We ran r²SCAN on Al on N's site in V2N (P-31m) (the lowest of the inequivalent sites, rich limits set by the pure elements or spontaneous vacancies, ignoring other compounds) (remark: not checked against measurements) and found that its solution energy (V-rich, Al from bulk Al) is 3.95 eV and its solution energy (N-rich, Al from bulk Al) is 7.23 eV.